{"compound": "near-interface oxygen vacancy at SiO2/4H-SiC(1-100)", "system": "0.3 Å into the amorphous SiO2 from interface 2, at a site bonded to 2 Si", "method": "r²SCAN", "remark": "one site in one model; shallow levels aren't counted", "stable charge state across the 4H-SiC band gap [e]": 0.00}